First-principles data

Task: estimate the DFT (LDA) result for ZnO (wurtzite), Al content 4.17% of cation sites, compensating cation vacancies 2.08% of cation sites (cell and ions relaxed to zero stress, single Zn45Al2O48 SQS cell) (remark: not checked against measurements).
Answer: open-circuit longitudinal sound velocity along the c axis 6.49 km s⁻¹

Task: estimate the DFT-HSE06 result for H interstitial near the interface of a-SiO2 and the (010) face of β-phase Ga2O3 (on the a-SiO2 side, 0.6 Å from interface 2, bonds: 1 O at charge +1, 1 Ga at charge -1) (remark: one site in one model; this method missed its lab check).
Answer: 17O isotropic hyperfine interaction at the main spin-bearing atom, charge state 0 -107.6 MHz

Q: What does r²SCAN+rVV10 give for a surface O atom (bonded to H and Ga, and to Ga of the adsorbate; 0.3 Å below the adsorbate-free surface's top heavy atom) beside the adsorbed product of the step O-GaMe2* + O3 → O-GaMe(OOOMe)* (earlier: GaMe3 binds at O-H and loses Me as CH4) on hydroxylated β-Ga2O3(010), with 5.8 terminal OH and 5.8 bridging OH per nm² (coverage 0.73 per nm²) (remark: the product may have lower forms)?
A: The bond length d(O-H) is 0.97 Å, the bond length d(O-Ga) is 1.96 Å and the surface–adsorbate O–Ga bond length is 1.93 Å.

Task: estimate the r²SCAN on HSE06 geometries result for Hf on Al's site next to Mg on Al's site in alpha-Al2O3 (R-3c) (charge +1, spin 1/2, about C1 symmetry, nucleus: Al with 6 O at 1.81 to 2.00 Å, 1.84 Å from the atom with the most spin) (remark: the isotropic part lacks core polarization).
Answer: isotropic ²⁷Al HFCC -22.7 MHz and ²⁷Al anisotropic hyperfine constant b (A∥ = a + 2b) 0.61 MHz

Q: What does optB86b-vdW on r²SCAN geometries give for Cu diffusing by the vacancy mechanism in NbSi2 (P6222, #180) (substitutional on the Si site, paired with a Si vacancy, chemical potentials limited by the elemental phases or spontaneous vacancy formation, competing compounds neglected) (remark: the same calculation in r2SCAN missed its lab check; diffusion in real samples may be far faster)?
A: The activation energy for diffusion including vacancy formation in the niobium-rich limit is 2.50 eV and the activation energy for diffusion including vacancy formation in the silicon-rich limit is 3.30 eV.

Task: estimate the r²SCAN-D4/SMD//B3LYP-D4 result for the Si–Si oxidation reaction between the HO2⁻ anion and the SiH2(OH)–SiF3 molecular cluster model of silicon in water (3 extra explicit H2O, [etchant] = 1 M, multistep oxidation pathway) (remark: this method missed its lab check; counts from a minimum that may not be reached).
Answer: Gibbs free energy barrier at 25 °C (largest rise from the reactants or any preceding minimum, including off-path minima) 44.1 kJ/mol and log10 of the per-bond transition state theory rate in s⁻¹ at 25 °C in 1 M etchant 5.1

Task: estimate the DFT-HSE06 result for a Fe atom occupying a Ga lattice site next to a Si atom occupying a Ga lattice site in GaN (charge +1, spin 5/2, about C1 symmetry, nucleus: Ga with 4 N at 1.94 to 1.96 Å, 3.18 Å from the atom with the most spin) (remark: the isotropic part lacks core polarization).
Answer: gallium-69 hyperfine parameter along the principal axis of weakest coupling 4.62 MHz, ⁶⁹Ga principal hyperfine coupling constant (second largest in magnitude) 5.35 MHz and principal value of A(⁶⁹Ga) with the greatest magnitude 8.19 MHz

Q: What does DFT-r2SCAN give for a Zn atom (bonded to 4 O; 2.62 Å from the defect) at interstitial H (charge -1; as a hydroxyl; nearest metals Zn at 2.5 Å, Zn at 2.6 Å, Zn at 2.6 Å, In at 2.7 Å and In at 2.7 Å) in a-InZnO (In:Zn = 1:2) (remark: such values missed their lab check; a learned potential made the glass; it may ionize in a larger cell; metals trap two of the electrons, and in HSE06 such forms are almost never as stable as charge +1; includes a lasting rearrangement of the glass)?
A: The ⁶⁷Zn quadrupole coupling C_Q (eQV_zz/h) is 18.9 MHz and the asymmetry parameter of the nuclear quadrupole interaction is 0.54.

Task: estimate the DFT-r2SCAN result for an N vacancy near the interface of SiO2 on Si3N4 (model 2) (6.3 Å into the amorphous Si3N4 from interface 2, site bonded to 3 Si, EF at the VBM of amorphous Si3N4, vs. N2 molecules) (remark: one site in one model; the defect moves or rebonds away from this site; not converged with the cell's size; not checked against measurements).
Answer: defect formation energy in charge state -2 8.41 eV and defect formation energy in charge state -3 11.83 eV

Q: What does optB86b-vdW on r²SCAN geometries give for Li migration by the vacancy mechanism in TiB2 (P6/mmm) (on Ti's site, paired with a vacancy of Ti, rich limits set by the pure elements or spontaneous vacancies, ignoring other compounds) (remark: the same calculation in r2SCAN missed its lab check; may not be converged with the cell's size; diffusion in real samples may be far faster)?
A: The activation energy for diffusion including vacancy formation in the titanium-rich limit is 10.60 eV and the activation energy for diffusion including vacancy formation in the boron-rich limit is 7.31 eV.

Task: estimate the DFT-HSE06 result for Cu on Pb's site in rock-salt PbSe (Fm-3m).
Answer: closest copper–selenium distance, charge state -1 2.42 Å and magnitude of the Cu displacement from its lattice site for defect charge -1 1.36 Å

Q: What does r²SCAN on r²SCAN+rVV10 geometries give for a Ti atom (in C6H18N3Ti; bonded to 3 N, and to 2 O of the surface) of the adsorbed product of the step O-H* + Ti(NMe2)4 → O-Ti(NMe2)3* + HNMe2 on hydroxylated hexagonal La2O3(0001), with 10.0 OH per nm² (coverage 0.83 per nm²) (remark: one of several forms of this termination; the surface is metastable, as it has a lower form; the product may have lower forms)?
A: The initial-state Bader charge of Ti (no core hole) is 2.14 e.

Task: estimate the r²SCAN+rVV10 result for the reaction AlMe3 → AlMe2* + Me* (dissociative adsorption) on bare Cu2O(111) (1.24 nm² cell) (remark: the reference surface relaxed to a lower form; the saddle covers only part of the step).
Answer: ZPE(TS) − ZPE(adsorbed reactants) -0.03 eV and ZPE correction to the TS energy (relative to separated reactants) -0.03 eV

Q: What does harmonic transition-state theory on RPBE//rev-vdW-DF2 give for the reaction TaF5* → TaF4* + F* on Si-terminated TaSi2(10-12) precovered with 15.7 F per nm² (slab area 1.53 × 10⁻¹⁴ cm² per cell) (remark: the surface itself rearranges; the layer rearranges into a lower form than its reference; an adsorbed state may be short-lived; it may split as it lands; the layer has a lower arrangement that the search missed; counts from the reactant's rearranged layer; the search may have missed a lower arrangement of the layer; may include a further rebuilding of the surface; may be too fast, as any rise to the separated fragments isn't counted; the reactant is unbound in this method, so this means little)?
A: The log10 of the forward rate constant in s⁻¹ at 200 °C is 6.3, the log10 of the forward rate constant in s⁻¹ at 300 °C is 7.3 and the log10 of the forward rate constant in s⁻¹ at 400 °C is 8.1.

Task: estimate the LDA on r²SCAN+rVV10 geometries result for a free-standing (111) film of 5 cation layers cut from non-polar orthorhombic (Pbcn) HfO2 (indexed on a 4.9 × 5.7 × 5.2 Å cell, bare) (remark: not checked against measurements; it may have no barrier to the lower form; only metastable).
Answer: specific surface energy (mean of both faces) 1.57 J/m^2, E − E(bulk monoclinic P21/c) 656.9 meV per cation and absolute value of the vacuum-level discontinuity across the film 0.00 eV

Task: estimate the B3LYP-D4/C-PCM with 12 explicit outer waters result for aqueous-phase [La(C4H5O6)(H2O)8]2+ (tricapped trigonal prismatic, singlet, ligand bound by 1 carboxyl O, protonated at alcohol O ×2 and carboxyl O; ligand, in any protonation state: L-tartrate).
Answer: average bond distance between La and the carboxyl O of the ligand 2.616 Å, average La–Ow bond distance 2.675 Å, number of hydrogen bonds accepted from the solute by outer-shell water molecules 11 and number of solute–outer water hydrogen bonds with the solute as acceptor 6

Task: estimate the r²SCAN+rVV10 on r²SCAN geometries result for interstitially incorporated Rh in amorphous TiO2 (charge +3, Fermi level at the gap centre, ⟨lowest-energy site⟩ averaged over the simulation cells) (remark: not checked against measurements; a learned potential made the glass).
Answer: formation energy in the Rh-rich limit (bulk Rh reference) -0.69 eV and solution energy relative to a free rhodium atom -6.47 eV

Task: estimate the DFT-r2SCAN result for an In atom (neighbours O at 2.03, 2.08, 2.08 and 2.08 Å; nearest metal Zn at 3.02 Å; 2.51 Å from the defect) at an O vacancy with one H 4.0 Å away (charge 0; as H on metal; the missing O was bonded to 3 In and 1 Ga; the metals nearest to the vacant site are In at 1.8 Å, In at 1.9 Å, In at 2.5 Å, In at 3.3 Å and In at 3.4 Å) in In-Ga-Zn oxide (amorphous, 4:1:1 metal atomic ratio) (remark: a learned potential made the glass; it may ionize in a larger cell; this form is never the stable one in HSE06).
Answer: s-like net spin within the atom's PAW radius 0.002 electrons, p-orbital spin population in the atom's PAW sphere -0.001 electrons and d-orbital spin population in the atom's PAW sphere 0.000 electrons

Task: estimate the rev-vdW-DF2 result for Ti(CH3)Cl3 on Cl-precovered (8.8 nm⁻²) Al-terminated γ-TiAl(110) (slab area 1.37 × 10⁻¹⁴ cm² per cell) (remark: this method missed its lab check on clean surfaces; the surface itself rearranges; the layer rearranges into a lower form than its reference; an adsorbed state may be short-lived; the search may have missed a lower arrangement of the layer; may include a further rebuilding of the surface; the layer is metastable; it binds differently on the clean surface).
Answer: adsorption energy penalty vs. the clean surface (positive = weaker binding) 1.93 eV

Task: estimate the ωB97X-D3(BJ) result for the reactant complex of the gas-phase abstraction MoH2(EtCp)2 + CH3 → MoH(EtCp)2 + CH4 (doublet).
Answer: d(Mo–H) for the bond broken by the reaction 1.67 Å, Mo–H Mayer BO (bond cleaved in the reaction) 0.84, C–H distance (bond formed in the reaction) 2.66 Å and C-H MBO (bond formed on reaction) 0.02

Q: What does DFT-r2SCAN give for a free-standing 1.17 nm thick (110) film of Nb (Im-3m) (5 atomic layers, with 6.4 H atoms/nm² adsorbed in an ordered layer on the top face, 300 K, current along [1-1-1]) (remark: not checked against measurements)?
A: The ballistic-limit G/W is 17.9 G₀/nm, the area-normalized ballistic conductance is 1.18 ×10¹⁵ S/m², the ratio of ballistic conductance per cross-sectional area to that of the bulk is 0.638, the (σ/τ)/(σ/τ)_bulk at equal constant τ is 0.458 and the fraction of the adsorbate-free film's ballistic conductance along the same lattice direction is 0.864.

Task: estimate the DFT-r2SCAN result for an O atom (bonded to 2 In and 2 Ga; 3.50 Å from the defect) at an O vacancy (charge +2; the missing O was bonded to 1 In and 2 Ga; nearest metals Ga at 1.9 Å, In at 2.2 Å, Ga at 2.3 Å, Ga at 3.2 Å and Ga at 3.3 Å) in a-InGaO (In:Ga = 1:5) (remark: such values missed their lab check; a learned potential made the glass).
Answer: oxygen-17 quadrupolar coupling C_Q 2.95 MHz and asymmetry parameter of the nuclear quadrupole interaction 0.28

Q: What does DD-PBE0 + transition-state theory with r²SCAN prefactors give for oxygen vacancy in amorphous In–Ga–Zn–O (In:Ga:Zn = 1:2:1) (realization no. 3 of the 171-atom cell) (remark: a learned potential made the glass; not checked against measurements; corrected for the glass's own relaxation)?
A: The log10 D (cm²/s) at 100 °C, q = +2 is -22.5.

Task: estimate the DFT-HSE06 result for an O-vacancy–H complex near the interface of HfO2 on SiO2 on Si(001) (model 2) (in amorphous SiO2, 0.8 Å from interface 1, where the upper (001) face of Si meets SiO2) (remark: one site in one model; a metastable level; the passivant doesn't stay bonded at the defect; includes a wider rearrangement of the stack; its depth differs with its charge; this method missed its lab check).
Answer: energy of the 0/-1 charge transition level above the valence-band maximum of silicon 0.32 eV